Simulation summary

Task: estimate the transition-state theory on HSE06-D3(BJ)//r²SCAN+rVV10 result for the etch step (*O)3SiF + HF(g) + H2O(g) → (*O)2SiF2 + *OH + H2O(g) (HF breaking the Si-O back bond, with H2O as the proton's relay; biaxially strained by +4%) on α-cristobalite SiO2(101) with 4.9 single silanols per nm² (1.76 nm² cell) (remark: r2SCAN+rVV10 missed its lab check on barriers).
Answer: log10 of the surface reaction rate constant in s⁻¹ at 25 °C, from the adsorbed state -8.5, log10 of the surface reaction rate constant in s⁻¹ at 250 °C, from the adsorbed state 0.1 and log10 of the surface reaction rate constant in s⁻¹ at 600 °C, from the adsorbed state 4.6